{"formula": "Mn2NbSi", "sg": "Fm-3m", "xc": "r2SCAN+rVV10", "remark": "the magnetic order is undecided", "largest local moment [Bohr magnetons]": 0.66, "saturation magnetization [T]": 0.24, "magnitude of the spin polarisation of the Fermi-level density of states [%]": 100}
{"formula": "ZrRu2O7", "sg": "Pnna", "xc": "r2SCAN+rVV10", "largest local moment [Bohr magnetons]": 1.08, "saturation magnetization [T]": 0.00}
{"formula": "VSbP", "sg": "Cm", "xc": "r2SCAN+rVV10", "largest local moment [Bohr magnetons]": 1.25, "saturation magnetization [T]": 0.00, "magnitude of the spin polarisation of the Fermi-level density of states [%]": 0.00, "E(lowest non-FM order) − E(FM) [meV per magnetic atom]": -50}
{"formula": "Tl2MnF6", "sg": "F-43m, no. 216", "xc": "r2SCAN", "largest local moment [Bohr magnetons]": 3.92, "saturation magnetization [T]": 0.00, "E(lowest non-FM order) − E(FM) [meV per magnetic atom]": -90.1}